| Formula | Space group | System | Functional | Electron affinity (EA) [eV] |
|---|---|---|---|---|
| Tl6TeO6(01-12) slab | R-3 | top layer TlO, then Tl, from the bulk band edges | hybrid DFT (HSE06) | 2.6 |